Computed values

PBE run on wurtzite AlAs (space group P63mc) finished: lattice parameter a = 4.047 angstrom, unit cell dimension c = 6.651 angstrom
HSE06+D3(BJ) run on BiSbSe3 (space group #160), two-dimensional crystal, 2 layers (remark: doubtful) finished: VBM depth below vacuum = 5.74 eV
PET-MAD-S 1.6 (machine-learned potential) run on NbSeTe (space group #164), two-dimensional crystal, 1 layer (remark: doubtful: it includes the strain energy of another functional's geometry) finished: E_form = -0.74 eV atom⁻¹
PBEsol run on SnGe5Si2 (space group #156), P_Si (site 2 of 2), 1 in 8 finished: DOS within ~0.4 eV of E_F = 0.149 states/eV per atom
PBE+D3(BJ) run on MgZn3Si4N8 (space group #1) (remark: doubtful: it includes the strain energy of another functional's geometry) finished: E_form = -0.93 eV atom⁻¹
HSE06@PBE run on CdZnTe2 (space group #160) finished: calculated E_gap = 1.33 eV
PBEsol run on SnGeO4 (space group #65) finished: G_Hill = 107.0 GPa, Hill-averaged Young's modulus = 275.7 GPa
PBEsol run on Pt2Ni2Si3Ge (space group I4mm) finished: mass per unit volume = 10.38 g/cm3, ⟨d_NN⟩ = 2.381 angstrom, lattice parameter a = 4.658 angstrom, unit cell dimension c = 9.802 angstrom, average nearest-neighbor distance around Si (CN = 10) = 2.604 angstrom, average nearest-neighbor distance around Ge (CN = 10) = 2.607 angstrom
HSE06@PBE run on W2Se3S (space group #8) finished: calculated E_gap = 1.43 eV
PBE+rVV10L run on 3R-ZrCl2 (space group R3m), sheet, 1 layer finished: EA = 3.04 eV
PBEsol run on In3GaO6 (space group R3) finished: V/N = 11.9 Å³/atom
r2SCAN run on Mg4SnSiO8 (space group #216), Ga_Mg, 1 in 8 finished: calculated largest energy gap near the Fermi level = 3.152 eV, calculated gap between the highest occupied and lowest unoccupied levels = 0.000 eV
PBEsol run on Zn5S3Se2 (space group #8), neutral v_Zn (site 4 of 5), 30-atom cell finished: mean radial shift ⟨Δr⟩ of the defect's first neighbours (negative if inward) = -0.073 angstrom, greatest distance moved by any host atom = 0.226 angstrom
PET-MAD-S 1.6 (machine-learned potential) run on TaNbSe8 (space group #89) finished: E_form = -0.59 eV atom⁻¹
PBE+D3(BJ) run on In2TeSe (space group #160), two-dimensional crystal, 1 layer (remark: doubtful) finished: EA = 4.16 eV
SCAN run on Mg4ZnO5 (100) (space group #12), 12.9 Å film (remark: doubtful: it includes the strain energy of another functional's geometry) finished: surface energy per unit area = 3.32 J m⁻²